Simulation summary

Crystal  Space group  Case  Method  Remark  Result
rhombohedral ZrTi2MoN4  R3m  -1.5% biaxial strain in the (0001) plane, other dimensions held  r2SCAN  -  computed E_g 0.00 eV
tetragonal Hf2CoN2  I4/mmm  -  RPA@PBEsol  doubtful: it includes the strain energy of another functional's geometry  enthalpy of formation -1.38 eV per atom
rhombohedral Ga2Se2S  R3m  -  vdW-DF-cx  without LO-TO splitting  ω_max(Γ) 314 cm-1
orthorhombic MgTi4N5  Immm  -  rev-vdW-DF2  doubtful: it includes the strain energy of another functional's geometry  enthalpy of formation -1.80 eV per atom
Ni2AuZn  I4/mmm  -  PET-OMat-S (machine-learned potential)  -  lowest Γ-point phonon frequency excluding acoustic modes (imaginary reported as negative) 131.0 cm-1
Rh4Ni  R-3m  -  PBEsol  without LO-TO splitting  ω_max(Γ) 271 cm-1
tetragonal Co2Pd2GeSi  P4mm  -  LDA  doubtful  mean atomic volume 13.1 Å³ per atom
MgCdCoAs2O8  P1  +1.6% biaxial strain in the (001) plane  PBEsol  doubtful  orientationally averaged effective hole mass (harmonic average) 5.628 m₀